DFT (r2SCAN) run on magnesium rhodium phosphide (MgRh2P) (space group Cmcm, orthorhombic) finished: interband ε2 (3 eV) = 11, interband ε2 (5 eV) = 7.9